Calculated properties

[r²SCAN+rVV10] Zn₄MnTe₅ [I4̄]: 1D u_rms(Zn) at 298 K = 0.126 angstrom, 1D u_rms(Mn) at 298 K = 0.125 angstrom, 1D u_rms(Te) at 298 K = 0.109 angstrom
[r2SCAN meta-GGA] ZnP₂O₆ [Cc]: 1D u_rms(Zn) at 298 K = 0.115 angstrom, 1D u_rms(P) at 298 K = 0.100 angstrom, 1D u_rms(O) at 298 K = 0.141 angstrom
[r²SCAN+rVV10] (NH₄)₂C₂O₄·H₂O [P2₁2₁2]: 1D u_rms(C) at 298 K = 0.124 angstrom, 1D u_rms(H) at 298 K = 0.183 angstrom, 1D u_rms(O) at 298 K = 0.153 angstrom, 1D u_rms(N) at 298 K = 0.138 angstrom
[r2SCAN meta-GGA] Co₃Ir₂ [C2/m]: 1D u_rms(Co) at 298 K = 0.068 angstrom, 1D u_rms(Ir) at 298 K = 0.060 angstrom
[r²SCAN+rVV10] MnInAlSe₄ [I4̄]: 1D u_rms(Mn) at 298 K = 0.124 angstrom, 1D u_rms(In) at 298 K = 0.116 angstrom, 1D u_rms(Al) at 298 K = 0.115 angstrom, 1D u_rms(Se) at 298 K = 0.116 angstrom
[r²SCAN+rVV10] Zn₃In₂Se₆ [R3]: 1D u_rms(Zn) at 298 K = 0.121 angstrom, 1D u_rms(In) at 298 K = 0.113 angstrom, 1D u_rms(Se) at 298 K = 0.107 angstrom
[r²SCAN+U] WOF₃ [P2₁2₁2₁]: 1D u_rms(W) at 298 K = 0.077 angstrom, 1D u_rms(O) at 298 K = 0.098 angstrom, 1D u_rms(F) at 298 K = 0.120 angstrom
[r²SCAN+rVV10] Ga₂AlAsTe₃ [Cm]: 1D u_rms(Ga) at 298 K = 0.109 angstrom, 1D u_rms(Al) at 298 K = 0.105 angstrom, 1D u_rms(As) at 298 K = 0.097 angstrom, 1D u_rms(Te) at 298 K = 0.111 angstrom
[r2SCAN meta-GGA] orthorhombic Y₂Mo₃O₁₂ [Pbcn]: 1D u_rms(Y) at 298 K = 0.107 angstrom, 1D u_rms(Mo) at 298 K = 0.116 angstrom, 1D u_rms(O) at 298 K = 0.182 angstrom
[r²SCAN+rVV10] GeO [Pmn2₁]: 1D u_rms(Ge) at 298 K = 0.100 angstrom, 1D u_rms(O) at 298 K = 0.108 angstrom
[r2SCAN meta-GGA] Ag2CuInS4 [I-4]: 1D u_rms(Ag) at 298 K = 0.153 angstrom, 1D u_rms(Cu) at 298 K = 0.132 angstrom, 1D u_rms(In) at 298 K = 0.131 angstrom, 1D u_rms(S) at 298 K = 0.128 angstrom
[r2SCAN meta-GGA] zeta′-Au₅Sn: 1D u_rms(Au) at 298 K = 0.131 angstrom, 1D u_rms(Sn) at 298 K = 0.118 angstrom